Computed values

Pt was studied in PBEsol, where its average DOS within approximately ±0.2 eV of the Fermi level equals 1.874 states/eV per atom and its mean carrier speed at the Fermi energy equals 4.134 10⁵ m/s. A (100) slab of orthorhombic Ag2Ti2SiGe (#31) (5.7 Å film) was studied in r2SCAN, where its average DOS within approximately ±0.2 eV of the Fermi level equals 0.648 states/eV per atom.